Calculated properties

We ran vdW-DF-cx on CuZnAs in P6₃mc (remark: doubtful: it includes the strain energy of another functional's geometry) and found that its ΔHf is 0.01 eV per atom.

When BaMgZnGa₂ in F222 is calculated with PET-OMat-S (machine-learned potential), the ΔHf is -0.33 eV per atom.

When HfPo in P6₃/mmc is calculated with RPA@r2SCAN, the ΔHf is -0.26 eV per atom.

We ran hybrid DFT (HSE06) on KGaSiS4 in I-4 (I-4 order with 33% unlike pairs) and found that its ΔHf is -0.89 eV per atom.

We ran DFT (LDA) on YAuSi in P6₃/mmc and found that its ΔHf is -0.92 eV per atom.

When Ru₂CoNiAl₄ in P4mm is calculated with DFT-PBEsol, the ΔHf is -0.64 eV per atom.

When Ge₂TeSe₆ in P-31m is calculated with DFT (LDA) (remark: doubtful: it includes the strain energy of another functional's geometry), the ΔHf is -0.09 eV per atom.

When HfPt7 in Fm-3m is calculated with hybrid DFT (HSE06) (remark: doubtful: it includes the strain energy of another functional's geometry), the ΔHf is -0.61 eV per atom.

We ran PET-OMat-S (machine-learned potential) on FeCoPtNi in P2/m and found that its ΔHf is -0.08 eV per atom.

We ran LAK on ordered Hf₀.₂₅Zr₀.₇₅Si₀.₅Ge₀.₅ in Pm (remark: doubtful: it includes the strain energy of another functional's geometry) and found that its ΔHf is -0.80 eV per atom.

We ran hybrid DFT (HSE06) on CaAuIn3 in I4mm and found that its ΔHf is -0.45 eV per atom.

We ran MACE-MPA-0 (machine-learned potential) on Ga₂Al₄P₃As₃ in P3m1 and found that its ΔHf is -0.49 eV per atom.